DFT results

Compound & Symmetry & Case & Method & Remark & WF [eV] \\
\hline
TaSn3SSe7 & Pm & sheet, 1 layer & rVV10 & - & 5.45 \\
YAg2In & Fm-3m & (110) surface, 9.7 Å film & GGA-PBEsol & - & 3.87 \\
Zr2AsN & - & thin (110)-oriented layer, slab thickness ca. 8 Å, Miller indices {100} in the underlying cubic lattice, P substitution at the outermost As positions & AM05 & - & 3.16 \\
RuIn3 & - & thin (100)-oriented layer, thickness t ≈ 7 Å & BEEF-vdW & - & 4.20 \\
Sc2Co3Ga(10-10) & P6_3/mmc, hexagonal & 4.3-Å-thick slab & r²SCAN & - & 3.39 \\
MnAsSe4 & - & Ti_Mn center in a sheet, 16.7% Ti substitution & GGA-PBEsol & - & 5.33 \\
NdIrP(110) & I4_1md, tetragonal & 4.3-Å-thick slab & PBEsol+SOC & - & 3.22 \\
Ni2GaGe2(100) & Pmmn, orthorhombic & 4.0-Å-thick slab & GGA-PBEsol & - & 4.67 \\
YCo4Sn6 & I-42m & (001) surface, 9.3 Å film & GGA-PBEsol & - & 4.65 \\
Zr2Ti3Si4 & P21/c & (010) surface, 10.2 Å film & r2SCAN+SOC & - & 3.21 \\
Sc2Ti2Ge2N(100) & I4/mmm, tetragonal & 10.0-Å-thick slab & DFT-LDA & - & 3.77 \\
Pd5Zn2Si(100) & Pbam, orthorhombic & 8.1-Å-thick slab & HSE & - & 4.43 \\
MnCoSe2 & P-4m2, tetragonal & two-dimensional structure, 2L & MVS & doubtful & 5.48 \\
RbMo3Se3(10-10) & P6_3/m, hexagonal & 8.0-Å-thick slab & HISS+SOC & doubtful & 3.32 \\
μ-Nb6Ni7(10-11) & - & 8.2-Å-thick slab & GGA-PBEsol & - & 4.24 \\
Nb5Cr4Fe & P4/mmm & (101) surface, 6.0 Å film & r2SCAN+rVV10 & - & 3.97 \\